Computed values

Formula; Space group; Method; Volume [Å³ per atom]
Sn4SiGe5; Imm2; optB88-vdW; 29